| crystal | symmetry | case | theory | remark | result |
|---|---|---|---|---|---|
| L12 SnPd$_{3}$ | - | substitutional molybdenum on the tin site, 1/8 substitution | HSE06 hybrid DFT | doubtful: the moment doesn't fit the electron count, so bands are partly filled on this k-mesh | computed HOMO-LUMO gap 0.000 eV; net spin magnetisation per cell 2.25 μB; largest atomic spin magnetic moment 1.801 μB |
| IrLiCs$_{2}$Br$_{6}$ | P-3m1 | substitutional selenium on the bromine site, 1/18 substitution | r2SCAN meta-GGA | - | computed HOMO-LUMO gap 0.481 eV |
| Sn$_{4}$PbTe$_{5}$ | C2/m | - | DFT-LDA | - | computed HOMO-LUMO gap 0.108 eV |
| Sn$_{5}$Ge$_{2}$Si$_{9}$ | P1 | neutral tin monovacancy (site 5 of 5), 32 atoms per supercell | HSE06 hybrid DFT | - | computed HOMO-LUMO gap 0.000 eV |
| HgAg$_{2}$SiS$_{4}$ | I-42m | substitutional antimony on the mercury site, 1/4 substitution | r2SCAN meta-GGA | doubtful: the moment doesn't fit the electron count, so bands are partly filled on this k-mesh | computed HOMO-LUMO gap 0.000 eV |
| AsTe$_{2}$ | P2$_{1}$ | substitutional bismuth on the tellurium site (site 2 of 4), 1/24 substitution | HSE06+D3(BJ) | - | computed HOMO-LUMO gap 0.000 eV |
| β-MoSi$_{2}$ | - | substitutional gold on the molybdenum site, 1/9 substitution | LDA+U | - | computed HOMO-LUMO gap 0.000 eV |
| Sn$_{3}$Ge$_{2}$Si$_{7}$ | Pm | substitutional carbon on the germanium site (next to 2 Si and 2 Sn), 1/4 substitution | DFT (PBEsol) | - | computed HOMO-LUMO gap 0.000 eV |
| AlIn$_{5}$P$_{4}$Sb$_{2}$ | P3m1 | substitutional tin on the antimony site (site 1 of 2), 1/6 substitution | HSE06 hybrid DFT | - | computed HOMO-LUMO gap 0.000 eV |
| TiS$_{3}$ | P2$_{1}$/m | substitutional lead on the sulfur site (site 3 of 3), 1/24 substitution | r2SCAN meta-GGA | - | computed HOMO-LUMO gap 0.000 eV |
| In3Ga5Sb8 | P-4m2 | - | PBEsol+D3 | - | computed HOMO-LUMO gap 0.000 eV |
| Cd2Hg2STe3 | R3m | Cl substituting for S, 1 in 4 | HSE06 hybrid DFT | - | computed HOMO-LUMO gap 0.000 eV |
| SiGe | P63mc | neutral Si vacancy (site 1 of 3), 36-atom cell | r2SCAN meta-GGA | doubtful: the moment doesn't fit the electron count, so bands are partly filled on this k-mesh | computed HOMO-LUMO gap 0.000 eV |
| AuPb$_{2}$I$_{7}$ | P-1 | neutral lead monovacancy, 30 atoms per supercell | HSE06 hybrid DFT | - | computed HOMO-LUMO gap 1.435 eV |
| TiCa$_{4}$N$_{4}$ | P-1 | substitutional tantalum on the titanium site, 1/4 substitution | optB88-vdW | - | computed HOMO-LUMO gap 0.000 eV |
| Sn$_{6}$GeSi$_{9}$ | Cm | - | r²SCAN+rVV10 | - | computed HOMO-LUMO gap 0.000 eV |
| hexagonal WSi2 | P6222 | Sn substituting for Si, 16.7% Sn | HSE06 hybrid DFT | - | computed HOMO-LUMO gap 0.173 eV |
| As$_{14}$InTe$_{20}$ | R3 | - | rMS-RPBEl | - | computed HOMO-LUMO gap 0.000 eV |
| CaH$_{2}$ZnSiO$_{5}$ | Cc | substitutional nitrogen on the oxygen site (site 5 of 5), 1/20 substitution | GW (G0W0@HSE06) | - | computed HOMO-LUMO gap 3.984 eV |
| Cd5Zn3Se6Te2 | R3m | Cu substituting for Zn (site 1 of 3), 1 in 9 | DFT-LDA | - | computed HOMO-LUMO gap 0.000 eV |
| ScHf2NbO8 | I-4 | neutral Hf vacancy (4-fold site), 24-atom cell | DSH | - | computed HOMO-LUMO gap 3.758 eV; net spin magnetisation per cell 4 μB; largest atomic spin magnetic moment 0.872 μB |
| PtZrS$_{3}$Te | P3m1 | neutral tellurium monovacancy, 24 atoms per supercell | N12 | - | computed HOMO-LUMO gap 0.000 eV |
| Al$_{2}$Ga$_{5}$InN$_{8}$ | P3m1 | neutral copper at an interstitial site, 48 atoms per supercell | DFT-LDA | - | computed HOMO-LUMO gap 0.000 eV |
| Al$_{3}$Ga$_{2}$As$_{2}$Sb$_{3}$ | R3m | - | DFT-LDA | - | computed HOMO-LUMO gap 0.000 eV |
| Ga$_{2}$In$_{3}$P$_{2}$Sb$_{3}$ | C2 | - | DFT-LDA | - | computed HOMO-LUMO gap 0.085 eV |
| orthorhombic CdSO4 | #63 | point defect N_{O} (2-fold site), 1 in 24 | EV93 | - | computed HOMO-LUMO gap 1.202 eV |
| CN | Pnnm | substitutional arsenic on the carbon site, 1/16 substitution | HISS | - | computed HOMO-LUMO gap 2.306 eV; net spin magnetisation per cell 1 μB; largest atomic spin magnetic moment 0.182 μB |
| 1T-TiS2 | P-3m1 | Ag substituting for Ti, 1 in 9 | r²SCAN+rVV10 | - | computed HOMO-LUMO gap 0.000 eV |
| LaPd3S4 | Pm-3n | P substituting for S, 1 in 16 | r2SCAN meta-GGA | - | computed HOMO-LUMO gap 0.000 eV |
| Sn$_{7}$Ge$_{6}$Si$_{3}$ | Pm | neutral germanium-on-silicon antisite (site 1 of 3), 32 atoms per supercell | HISS | - | computed HOMO-LUMO gap 0.102 eV |
| Ti$_{2}$Hf$_{3}$Se$_{8}$Te$_{2}$ | - | substitutional sulfur on the selenium site (site 1 of 8) in a sheet, 1/16 substitution | HSE06 hybrid DFT | - | computed HOMO-LUMO gap 0.142 eV |
| B$_{4}$P$_{3}$As | P3m1 | neutral boron monovacancy (site 3 of 4), 32 atoms per supercell | HSE06 hybrid DFT | - | computed HOMO-LUMO gap 0.000 eV |